DFT results

bare W(110) slab, reaction [S]* + Ta(NtBu)(NMe2)3 → NMe2* + [S]Ta(NtBu)(NMe2)2 (Ta(NtBu)(NMe2)3 = (tert-butylimido)tris(dimethylamido)tantalum) at a full inhibitor layer of butanethiol (bound by BuSH → C4H9* + S* + ½ H2; 2.7 per nm²), less one molecule per cell,, supercell area of 1.48 nm² by r²SCAN+rVV10 -> Bader charge of the reacting W atom at the transition state 0.12 e, Bader charge of the reacting S atom at the transition state -0.94 e, Bader charge of the reacting Ta atom at the transition state 2.48 e, Bader charge of the reacting N atom at the transition state -1.21 e